DFT results

When the (10-10) surface of Ti3Fe2Ga3 (space group P-62m) (ending in half a plane of TiGa over Ga) is calculated with DFT-r2SCAN, the tensile surface stress τ averaged over in-plane directions is 1.4 N/m.

We ran r²SCAN+rVV10 on a (010)-oriented surface of GaTeY2 (space group Cmcm, orthorhombic) (terminated by Te over Y) and found that its tensile surface stress τ averaged over in-plane directions is 1.5 N/m.

We ran DFT-r2SCAN on the (001) surface of Sc2Mn3Ru (space group C2/m) (ending in half a plane of Ru over Sc) and found that its tensile surface stress τ averaged over in-plane directions is 0.2 N/m.

We ran r²SCAN+rVV10 on a (130)-oriented surface of Ba6BiSe4 (space group Cmcm, orthorhombic) (terminated by half a layer of BaBi over Ba) and found that its tensile surface stress τ averaged over in-plane directions is 0.3 N/m.

When a (110)-oriented surface of Ga3Nb5 (space group I4/mcm, tetragonal) (terminated by half a layer of Ga over 2 Nb) is calculated with DFT-r2SCAN, the tensile surface stress τ averaged over in-plane directions is 3.4 N/m.

We ran DFT-r2SCAN on a (010)-oriented surface of Ge2MgSr3 (space group Ibam, orthorhombic) (terminated by Sr over Ge) and found that its tensile surface stress τ averaged over in-plane directions is 0.8 N/m.

We ran DFT-r2SCAN on a (001)-oriented surface of C5HfTi5 (space group C2/m, monoclinic) (terminated by half a layer of Ti over TiC) and found that its tensile surface stress τ averaged over in-plane directions is 0.5 N/m.

When a (100)-oriented surface of F4ORe (space group C2/c, monoclinic) (terminated by half a layer of F over F, 2 F, Re, OF, Re and OF) is calculated with r²SCAN+rVV10, the tensile surface stress τ averaged over in-plane directions is 0.0 N/m.